1. Ba4 O6 Pd1 in No. 167: r²SCAN elastic constant (C11) 133 GPa, elastic constant (C12) 59.0 GPa, elastic constant (C13) 51.9 GPa, elastic constant (C33) 172 GPa, elastic constant (C44) 36.1 GPa, elastic constant (C14) 1.7 GPa
2. Ca1 La1 Mg2 Sn2 in No. 164: r²SCAN elastic constant (C11) 108 GPa, elastic constant (C12) 28.8 GPa, elastic constant (C13) 29.5 GPa, elastic constant (C33) 65.0 GPa, elastic constant (C44) 45.6 GPa, elastic constant (C14) -7.6 GPa
3. Ir8 Y3 Zr1 in No. 160: r²SCAN elastic constant (C11) 378 GPa, elastic constant (C12) 157 GPa, elastic constant (C13) 148 GPa, elastic constant (C33) 370 GPa, elastic constant (C44) 84.8 GPa, elastic constant (C14) -17.8 GPa
4. dipalladium silicide (Pd₂Si) in No. 62: r²SCAN elastic constant (C11) 227 GPa, elastic constant (C12) 176 GPa, elastic constant (C13) 143 GPa, elastic constant (C22) 208 GPa, elastic constant (C23) 157 GPa, elastic constant (C33) 280 GPa